Simulation summary

Calculations on Ca6Ag2N (P2_1/c, monoclinic) with DFT-r2SCAN yield a DOS at E_F of 0.47 per eV per atom. Calculations on LaAg3Zn2 (Cmcm, orthorhombic) with DFT-r2SCAN yield a n(La 5d) per atom summed over filled states of 2.4, an E_F-referenced center of mass of the occupied La 5d partial DOS of -2.08 eV, a n(La 4f) per atom summed over filled states of 0.2, an E_F-referenced center of mass of the occupied La 4f partial DOS of -1.78 eV, a n(Ag 4d) per atom summed over filled states of 9.8 and an E_F-referenced center of mass of the occupied Ag 4d partial DOS of -5.21 eV. With r2SCAN+U, we obtain for Na2Mn2PdO6 (C2/m, monoclinic) an average partial charge on sodium by Bader partitioning of 0.88 e, an average partial charge on manganese by Bader partitioning of 1.80 e, an average partial charge on palladium by Bader partitioning of 1.44 e and an average partial charge on oxygen by Bader partitioning of -1.13 e. With DFT-r2SCAN, we obtain for Mg4IrSn (P-1, triclinic) a DOS at E_F of 0.34 per eV per atom. Calculations on Ti10VSb5 (I422, tetragonal) with DFT-r2SCAN yield a magnetization M of 0.00 μB/atom. Calculations on K2CdPt2O6 (C2/m, monoclinic) with DFT-r2SCAN yield a n(K 3p) per atom summed over filled states of 5.9, a VBM-referenced center of mass of the occupied K 3p partial DOS of -13.02 eV, a n(Cd 4d) per atom summed over filled states of 9.9, a VBM-referenced center of mass of the occupied Cd 4d partial DOS of -6.73 eV, a n(Pt 5d) per atom summed over filled states of 7.7 and a VBM-referenced center of mass of the occupied Pt 5d partial DOS of -3.43 eV. Calculations on LaCoAl5 (P4/mmm, tetragonal) with DFT-r2SCAN (remark: metallic, and in good metals electrons carry most of the heat) yield an electronic heat conductivity λ_e at 300 K by the Wiedemann–Franz–Lorenz law of 54 W/(m K), a ratio of bulk to shear moduli (K/G) of 1.30, a longitudinal sound velocity v_L of 6.48 km s⁻¹, a shear wave velocity of 3.99 km s⁻¹, an average sound velocity of 4.41 km s⁻¹, a characteristic Debye temperature Θ of 496 K and a minimum phonon thermal conductivity of 1.2 W/(m K). Calculations on BaSrCu3AmO7 (Pmm2) with DFT-r2SCAN yield a heat of formation of -1.97 eV/atom. Calculations on Sc2ZrGaC (P4/mmm, tetragonal) with DFT-r2SCAN yield an absolute value of the nuclear quadrupole coupling constant of zirconium of 115 MHz, a highest Zr NQR frequency of 34.6 MHz, a V_zz(Ga) of 0.40 ×10²¹ V/m², a η_Q(Ga) of 0.00, an absolute value of the nuclear quadrupole coupling constant of gallium of 1.67 MHz and a highest Ga NQR frequency of 0.834 MHz. Calculations on AgRhGeS4 (Imma, orthorhombic) with DFT-r2SCAN yield a shear modulus G of 39.6 GPa, an E of 104 GPa, a Poisson's ratio ν of 0.32, a mass density of 5.19 g/cm³, a bulk modulus B of 95.7 GPa and a Ranganathan–Ostoja-Starzewski anisotropy index of 0.48. Calculations on CaPd4Ga2Al (R-3m, rhombohedral) with DFT-r2SCAN yield a (ρλ)_max (worst transport axis) of 15.3 ×10⁻¹⁶ Ω m². Calculations on Ba2Sr3Mg4 (P-3m1, trigonal) with DFT-r2SCAN yield an average volume per atom of 41.5 A^3/atom. Calculations on FeRhGe2 (Pmc2_1, orthorhombic) with DFT-r2SCAN yield a magnetization M of 0.00 μB/atom. Calculations on CsKZnI4 (P21/m) with r2SCAN+rVV10 yield an absolute value of the nuclear quadrupole coupling constant of potassium of 1.18 MHz, a highest K NQR frequency of 0.647 MHz, a V_zz(Zn) of -0.40 ×10²¹ V/m², a η_Q(Zn) of 0.81, an absolute value of the nuclear quadrupole coupling constant of zinc of 1.18 MHz and a highest Zn NQR frequency of 0.321 MHz. Calculations on CrPd14As (Amm2, orthorhombic) with DFT-r2SCAN yield a heat of formation of -0.08 eV/atom. Calculations on CsHg2Br (P2_1/m, monoclinic) with r2SCAN+rVV10 yield an electron effective mass m_n* (density of states) of 0.91 mₑ, a conduction band effective density of states N_c at 300 K of 2.2e+19 cm⁻³, an E_CB2 − E_CB1 of 0.00 eV, a m_h* of 0.87 mₑ, a density of states effective mass of holes of 1.9 mₑ and an effective density of states for holes at T = 300 K of 6.5e+19 cm⁻³. Calculations on La2MgPd3Si4 (P-4m2, tetragonal) with DFT-r2SCAN yield a width of the energy range where the principal components of Re ε differ in sign of 0.00 eV and a ⟨ε_2^inter⟩ (800–2500 nm) of 24. With r2SCAN+rVV10, we obtain for Rb3CaCe2S6 (C2/m, monoclinic) a Ca 3d contribution to N(E_F) in states per eV per Ca atom of 0.007, a Ce 5d contribution to N(E_F) in states per eV per Ce atom of 0.004, a Ce 4f contribution to N(E_F) in states per eV per Ce atom of 5.35 and a S 3p contribution to N(E_F) in states per eV per S atom of 0.003. Calculations on RbSrF3 (rubidium strontium fluoride) (P4/mbm, tetragonal) with DFT-r2SCAN yield an average volume per atom of 20.2 A^3/atom. With r2SCAN shifted to the HSE06 gap, we obtain for NaTlCd2O4 (I4/mmm) a calculated E_onset − E_g of 1.18 eV, a lowest photon energy with direct absorption coefficient α_dir ≥ 10 μm⁻¹ of 2.87 eV, an optical absorption coefficient for vertical transitions at a wavelength of 589 nm of 1.6 per μm and an ideal PCE at 0.5 μm absorber thickness (direct transitions only) of 6.6 %. With DFT-r2SCAN, we obtain for EuLuPd2 (P4/mmm, tetragonal) an average partial charge on europium by Bader partitioning of 1.19 e, an average partial charge on lutetium by Bader partitioning of 1.61 e and an average partial charge on palladium by Bader partitioning of -1.40 e. With DFT-r2SCAN, we obtain for Ti3BBi (Cmcm, orthorhombic) an average partial charge on titanium by Bader partitioning of 1.20 e, an average partial charge on boron by Bader partitioning of -2.16 e and an average partial charge on bismuth by Bader partitioning of -1.44 e. With r2SCAN+rVV10 shifted to the HSE06 gap, we obtain for K2Sm2PaSe6 (C2/m, monoclinic) (remark: 4f levels left out) a calculated E_onset − E_g of 0.05 eV, a lowest photon energy with direct absorption coefficient α_dir ≥ 10 μm⁻¹ of 4.27 eV, an optical absorption coefficient for vertical transitions at a wavelength of 589 nm of 1.4 per μm and an ideal PCE at 0.5 μm absorber thickness (direct transitions only) of 16.0 %. Calculations on LiCrW2O8 (C2/c) with r2SCAN+U yield a T_CW of -3.2 K. With DFT-r2SCAN, we obtain for Rh3Pt2Ga3 (Immm, orthorhombic) a colour parameter L* of 79, a color coordinate a* of 2, a b* coordinate in CIELAB colour space of 5 and a CIELAB chroma C* of 5. Calculations on NbNi4Rh (F-43m, cubic) with DFT-r2SCAN yield an average volume per atom of 12.0 A^3/atom. With DFT-r2SCAN, we obtain for Li2LaCeS4 (P2/m, monoclinic) a n(S 3p) per atom summed over filled states of 4.8 and a VBM-referenced center of mass of the occupied S 3p partial DOS of -3.18 eV. Calculations on CsKPb2Cl6 (R3, rhombohedral) with r2SCAN+rVV10 yield an energy separation between the two highest valence bands of 1.50 eV. With DFT-r2SCAN, we obtain for Ta5Ru (C2/m, monoclinic) an average partial charge on tantalum by Bader partitioning of 0.27 e and an average partial charge on ruthenium by Bader partitioning of -1.34 e. With r2SCAN+rVV10, we obtain for Rb(NH3)2Cl (Ibam, orthorhombic) a V_zz(Rb) of -3.47 ×10²¹ V/m², a η_Q(Rb) of 0.02, an absolute value of the nuclear quadrupole coupling constant of rubidium of 11.2 MHz, a highest Rb NQR frequency of 5.61 MHz, a V_zz(N) of -7.47 ×10²¹ V/m² and a η_Q(N) of 0.01. With DFT-r2SCAN, we obtain for MgRhIn (P42/mmc) an imaginary part of the interband dielectric function at 0.5 eV of 15, an imaginary part of the interband dielectric function at 0.75 eV of 4.1, an imaginary part of the interband dielectric function at 1 eV of 3.5, an imaginary part of the interband dielectric function at 1.25 eV of 6.7, an imaginary part of the interband dielectric function at 1.5 eV of 8.6 and an imaginary part of the interband dielectric function at 2 eV of 7.2. With DFT-r2SCAN, we obtain for Ti2IrPd (P4/mmm) a mean Bader atomic volume of titanium of 9.8 Å3, a mean Bader atomic volume of iridium of 20.9 Å3 and a mean Bader atomic volume of palladium of 20.2 Å3.